Calculated properties

We ran DFT-PBEsol on the (110) face of HfRhPdSn (F-43m, No. 216) (6.9-Å-thick slab) and found that its WF is 4.19 eV.